Simulation summary

At the r2SCAN level, Mg6Rh5Ga [Immm] shows a real relative permittivity (n² − k²) at 633 nm of -12 and an imaginary part of the dielectric function at 633 nm of 19.

At the r2SCAN level, BaMg2In2 [P4/nmm] shows a real relative permittivity (n² − k²) at 633 nm of -1.2 and an imaginary part of the dielectric function at 633 nm of 15.

At the r2SCAN level, BaCu5Si2 [Immm] shows a real relative permittivity (n² − k²) at 633 nm of 3.3 and an imaginary part of the dielectric function at 633 nm of 10.

According to r2SCAN, MgRh6As4 [P-6m2] has a real relative permittivity (n² − k²) at 633 nm of 5.1 and an imaginary part of the dielectric function at 633 nm of 17.

According to r2SCAN, TiPd12Cu3 [P4/mmm] has a real relative permittivity (n² − k²) at 633 nm of -13 and an imaginary part of the dielectric function at 633 nm of 22.

According to r2SCAN, ScPd6Sn [P4/mmm] has a real relative permittivity (n² − k²) at 633 nm of -1.0 and an imaginary part of the dielectric function at 633 nm of 24.

At the r²SCAN+rVV10 level, AuTe2Br [Cm] shows a real relative permittivity (n² − k²) at 633 nm of 7.8 and an imaginary part of the dielectric function at 633 nm of 18.

According to r2SCAN, Ti6WGa5 [C2/m] has a real relative permittivity (n² − k²) at 633 nm of 3.1 and an imaginary part of the dielectric function at 633 nm of 25.

According to r2SCAN, Ca3Pd2Ag [Cmmm] has a real relative permittivity (n² − k²) at 633 nm of -13 and an imaginary part of the dielectric function at 633 nm of 6.6.

According to r2SCAN, Zn2Ga5 [R-3m] has a real relative permittivity (n² − k²) at 633 nm of -37 and an imaginary part of the dielectric function at 633 nm of 18.

At the r2SCAN level, Fe2Co2NiIrAl2 [P-4m2] shows a real relative permittivity (n² − k²) at 633 nm of 8.7 and an imaginary part of the dielectric function at 633 nm of 24.

According to r²SCAN+rVV10, CaSn2P2 [R-3m] has a real relative permittivity (n² − k²) at 633 nm of 16 and an imaginary part of the dielectric function at 633 nm of 12.

At the r2SCAN level, Sr2CuGa7 [P-4m2] shows a real relative permittivity (n² − k²) at 633 nm of 3.5 and an imaginary part of the dielectric function at 633 nm of 27.

According to r2SCAN, ZrTaP [Pnma] has a real relative permittivity (n² − k²) at 633 nm of 3.8 and an imaginary part of the dielectric function at 633 nm of 25.

At the r2SCAN level, Ta2Nb5Pt [I4/mmm] shows a real relative permittivity (n² − k²) at 633 nm of -11 and an imaginary part of the dielectric function at 633 nm of 29.

At the r2SCAN level, BaIn4 [C2/m] shows a real relative permittivity (n² − k²) at 633 nm of -3.4 and an imaginary part of the dielectric function at 633 nm of 25.

At the r²SCAN+rVV10 level, BaLa3Te4 [Cmmm] shows a real relative permittivity (n² − k²) at 633 nm of 0.58 and an imaginary part of the dielectric function at 633 nm of 2.9.

According to r2SCAN, Nb4VW5 [P4/mmm] has a real relative permittivity (n² − k²) at 633 nm of -3.7 and an imaginary part of the dielectric function at 633 nm of 21.

At the r2SCAN level, TbNi2Ge2 [I4/mmm] shows a real relative permittivity (n² − k²) at 633 nm of -0.04 and an imaginary part of the dielectric function at 633 nm of 9.5.

According to r2SCAN, ThCd3 [P63/mmc] has a real relative permittivity (n² − k²) at 633 nm of -7.4 and an imaginary part of the dielectric function at 633 nm of 17.

At the r2SCAN level, La3PdZn [C2/m] shows a real relative permittivity (n² − k²) at 633 nm of -7.8 and an imaginary part of the dielectric function at 633 nm of 23.

According to r²SCAN+rVV10, CaIn3Bi4 [C2/m] has a real relative permittivity (n² − k²) at 633 nm of -16 and an imaginary part of the dielectric function at 633 nm of 28.

At the r2SCAN level, Ba2Sn2Ge [C2/m] shows a real relative permittivity (n² − k²) at 633 nm of 7.1 and an imaginary part of the dielectric function at 633 nm of 17.

At the r2SCAN level, CoRhAs [Pnma] shows a real relative permittivity (n² − k²) at 633 nm of 5.2 and an imaginary part of the dielectric function at 633 nm of 20.